Simulation summary

formula & space group & system & theory & result \\
\hline
In1 Ti1 & P4/mmm, No. 123 & - & r²SCAN & largest atomic moment 1.07 μB; magnetisation 0.00 T; size of the spin polarisation at Fermi level 0.00 %; lead of parallel spins over the best other order -17 meV per magnetic atom \\
Al2 C1 O1 & R-3m, No. 166 & - & AFQMC on the volume (with the RPA's size correction) & bulk modulus by AFQMC 199 GPa; volume by AFQMC 10.00 Å³ per atom; correction by AFQMC to the volume 1.0 % \\
Sc2Fe3Al & P63/mmc & (10-12) surface & r²SCAN & work function 3.37 eV \\
Bi1 Li1 & P4/mmm, No. 123 & - & r2SCAN+rVV10 & formation energy -0.41 eV per atom \\
PrMgRh & Pnma & - & r2SCAN+rVV10 & density 6.78 g/cm³; energy above competing phases -46 meV/atom; states at Fermi level 0.48 per eV per atom \\
As1 H1 Li1 Y1 & P4/nmm, No. 129 & - & r2SCAN+rVV10 & formation energy -1.12 eV per atom \\
Mg1 O7 S2 & P-1, No. 2 & - & the RPA on formation and cohesion (on r2SCAN's orbitals) & cohesive energy by the RPA 4.17 eV per atom; formation energy by the RPA -1.77 eV per atom \\
Bi2 O5 S1 & P1, No. 1 & - & r²SCAN & shear modulus 32 GPa; Young's modulus 79 GPa \\